At the BEEF-vdW level, the yttrium lead oxide Y5Pb2O12 (space group C2/m, No. 12) shows a volume of 14.7 Å3/atom. At the PET-MAD-S 1.6 (machine-learned potential) level, intermetallic Pd4CuIn5 (space group P3m1, No. 156) ((0001) in-plane biaxial strain of +2%) shows a volume of 18.9 Å3/atom. At the PET-OMAD-S (machine-learned potential) level, the hafnium carbide HfC12 (space group Fm-3m, No. 225) shows a volume of 6.7 Å3/atom. At the r²SCAN level, intermetallic Rh5Pt4 (space group I4/mmm, No. 139) shows a volume of 14.5 Å3/atom.